PBEsol run on CoPtNiAl (space group R3m), (11-20) face, 4.0 Å film finished: calculated bandgap = 0.0 eV
HSE06 run on Ni4ZnO5 (space group Immm) (remark: not the ground state) finished: calculated bandgap = 3.3 eV
HSE12s run on ScPd8 (space group C2/m) finished: calculated bandgap = 0.0 eV
HSE06 run on GaAl3N3As (space group P3m1), (11-20) surface, 8.2 Å film finished: calculated bandgap = 1.0 eV
r2SCAN+rVV10 run on NiNbP2 (space group P63/mmc), (10-10) surface, 11.6 Å film finished: calculated bandgap = 0.0 eV
M05 run on Cs2GeCl5I (space group I4mm) finished: calculated bandgap = 3.0 eV
HSE06 run on Ba2CaAg2S4 (space group C2/m), (010) surface, 8.1 Å film finished: calculated bandgap = 1.9 eV
HSE06 run on Zr2Ge (space group P-62m), (10-10) face, 6.4 Å film finished: calculated bandgap = 0.0 eV
HISS run on Mg4AgCu (space group I422), (100) surface, 13.0 Å film finished: calculated bandgap = 0.0 eV
r2SCAN+rVV10 run on Y2GeCl2 (space group P-3m1), sheet, 2 layers finished: calculated bandgap = 0.3 eV
HSE06@PBE run on Cs2Te3 (space group Cmc21) finished: calculated bandgap = 1.1 eV
PBEsol run on ZrCoGe (space group Pnma), (010) surface, 7.8 Å film finished: calculated bandgap = 0.0 eV
HSE06 run on ScCuOS (space group P4/nmm), (100) face, 14.4 Å film (remark: doubtful: the cells may differ in a second way, such as a distortion that only some of them made, so their differences needn't come from the stated change) finished: calculated bandgap = 2.7 eV
HSE06 run on ThZn4 (space group I4/mmm), (100) face, 8.4 Å film finished: calculated bandgap = 0.0 eV
r2SCAN+D3(BJ) run on Mo5S6Se4 (space group Cm) finished: calculated bandgap = 1.0 eV
r2SCAN+SOC run on Ba2Sr2Ca3 (space group P-1) finished: calculated bandgap = 0.0 eV
HSE06 run on FeCoSb4 (space group P2/m), (110) face, 11.2 Å film finished: calculated bandgap = 0.0 eV
MS-PBEl run on Zr2O (space group P-3m1), (11-20) face, 4.9 Å film finished: calculated bandgap = 0.0 eV
GW (G₀W₀@r2SCAN) run on TlF, (010) film, about 9 Å thick, with In for the outermost Tl finished: calculated bandgap = 4.3 eV
HSE06 run on Nb8In (space group I4/mmm), (100) face, 14.7 Å film finished: calculated bandgap = 0.0 eV
SG4 run on LaZnPS (space group R-3m), (11-20) surface, 10.8 Å film finished: calculated bandgap = 1.2 eV
HSE06 run on ZnSe (space group P42/mnm), (001) surface, 12.0 Å film finished: calculated bandgap = 2.9 eV [measured: bulk ZnSe (F-43m): band gap = 2.6 eV (0 K)]
HSE03 run on KCaAs (space group P4/nmm), (100) face, 7.6 Å film finished: calculated bandgap = 1.1 eV
HSE06 run on Hf2ZrIrAu2Al3 (space group Amm2), (010) face, 17.5 Å film finished: calculated bandgap = 0.0 eV